Calculated properties

Q: What does DFT (PBEsol) give for orthorhombic SrPd₂As₂ [#69]?
A: The DOS near EF (about ±0.4 eV) is 0.421 states/eV per atom, the isotropic shear modulus μ (Hill approximation) is 37.05 GPa, the VRH Young's modulus is 98.03 GPa, the Poisson's ratio νH in the Hill approximation is 0.323, the speed of sound (longitudinal, polycrystalline) is 4.290 km/s and the transverse acoustic velocity vT in polycrystalline form is 2.194 km/s.

Task: estimate the DFT (PBEsol) result for MgCdZnO3 [P3m1] (-1% biaxial strain in the (0001) plane).
Answer: energy relative to the unstrained structure 1.581 meV atom⁻¹ and average in-plane stress (σxx + σyy)/2 (tensile > 0) -1.885 GPa